Calculations on NaPdCl4 in P21/c with HSE yield a calculated layer band gap of 2.11 eV.
With r²SCAN, we obtain for MnCoAs in Pnma a volume of 13 Å³/atom.
With r²SCAN, we obtain for the (10-14) surface of Ba6In5N in R-3c (ending in Ba over Ba and 2 In) a work function of 2.7 eV.
Calculations on hole self-trapping in CdZn4Te4S in Imm2 with r2SCAN+rVV10 (remark: no self-trapped carrier was found) yield a trapping energy of 0.00 eV.
With r2SCAN+rVV10, we obtain for elemental bismuth-IV(100) in Cmce (Bi-terminated, with 2 Bi beneath) a work function of 4.0 eV. Experimentally, Bi (R-3m) has a work function of 4.22 eV (photoelectric).
Calculations on H hopping between interstitial positions in aluminum(III) oxide (Al2O3) in C2/m (θ-phase, 1- charge state) with HSE yield a migration barrier (along [0 1 0]) of 1.29 eV.
Calculations on ScZr9O20(1-11) in P1 (Zr5O10-terminated, with ScZr4O10 beneath and, on the other side, ScZr4O10-terminated, with Zr5O10 beneath) with r²SCAN yield a mean surface energy of 1.38 J/m² and a mean tensile surface stress averaged over directions of 3.1 N/m.
With r²SCAN, we obtain for the random-alloy phase of Cu3Sb0.25Fe0.75S4 in I-42m a mean sizes of spin moments in atomic spheres (Cu) of 0.13 μB and a mean sizes of spin moments in atomic spheres (Fe) of 3.29 μB.